Simulation summary

Pb5Se4Te [#139] / PET-OMat-S (machine-learned potential) / energy of formation: -0.52 eV per atom
TaNb3As2Bi2 [Cm] / DFT (PBEsol) / energy of formation: -0.20 eV per atom
SnSiO4 [#65] / DFT-LDA / energy of formation: -2.43 eV per atom
Sr4ZnSi3 [#25] / DFT (PBEsol) / energy of formation: -0.41 eV per atom
HfMo3S6Te2 [#156] / HSE06+D3(BJ) (remark: doubtful: it includes the strain energy of another functional's geometry) / energy of formation: -0.93 eV per atom
C12H12Cl4CuN2 [#2] / DFT-LDA (remark: doubtful: it includes the strain energy of another functional's geometry) / energy of formation: -0.20 eV per atom
Cr2PdB2 [#71] / hybrid DFT (HSE06) (remark: not the ground state; doubtful: it includes the strain energy of another functional's geometry) / energy of formation: 0.30 eV per atom
Cd2LaRh [#63] / hybrid DFT (HSE06) (remark: doubtful: it includes the strain energy of another functional's geometry) / energy of formation: -0.60 eV per atom
Na4Li4HfZrO8 [#2] / MACE-MPA-0 (machine-learned potential) / energy of formation: -2.42 eV per atom
MnFe3N4 [#215] / DFT (r2SCAN) (remark: doubtful: two programs disagree under PBEsol) / energy of formation: -0.12 eV per atom
La2InTe [R-3m] / LAK (remark: doubtful: it includes the strain energy of another functional's geometry) / energy of formation: -1.11 eV per atom
Ba3Lu2Se6 [#139] / vdW-DF-C09 / energy of formation: -2.04 eV per atom
Sr2NaAuO4 [#123] / MS-PBEl / energy of formation: -1.79 eV per atom
CaTiPb2O6 [F-43m] / DFT (PBEsol) / energy of formation: -2.00 eV per atom
Ta3SnSi [#65] / DFT (r2SCAN) / energy of formation: -0.16 eV per atom
ZrScP4 [P6/mmm] / LAK (remark: doubtful: it includes the strain energy of another functional's geometry) / energy of formation: -0.31 eV per atom